DFT results

compound  space group  method  elastic constant C13 [GPa]  elastic constant C33 [GPa]  elastic constant C44 [GPa]  largest spin moment on one atom [μB]  Poisson's ratio (Hill average)  longitudinal speed of sound in a polycrystal [km/s]
Zr3RuFe2  P4/mmm  DFT (PBEsol)  111.1  318.2  50.22  0.279  0.333  5.624